Calculated properties

With SevenNet-0 (machine-learned potential), we obtain for neutral He at an interstitial site in Sc2HfZr4Ti (P4/mmm) (32-atom cell, from the pure elements) a defect formation energy of -1.1 eV.
With LDA, we obtain for Y4Bi3PS4 (I-42m) (remark: doubtful: it includes the strain energy of another functional's geometry) an energy of mixing from YBiS and YPS in the P4/nmm structure of 14.54 meV/atom.
Calculations on HgGeSe (P3m1) with WC yield a density of states within about 0.4 eV of the Fermi level of 0.239 states/eV per atom.
With r2SCAN, we obtain for a substitutional In impurity at the Zn site (14-fold site) in HfRh4NiZn2 (P4/mmm) (1 in 8) a density of states within about 0.4 eV of the Fermi level of 0.460 states/eV per atom, a spin polarisation near the Fermi level of -48.00 %, a net spin moment of the cell of 8.77 μB and a largest spin moment on one atom of 1.156 μB.